## Pb4Mg2S3Se3 (P1), arsenic dopant on a sulfur site (AsS) (site 2 of 3), site fraction 1/6
r²SCAN results
substitution energy: 1.8 eV

## NbTa (Fd-3m), hafnium dopant on a niobium site (HfNb), site fraction 1/16
r2SCAN+SOC results
density of states within about 0.4 eV of the Fermi level: 1.365 states/eV per atom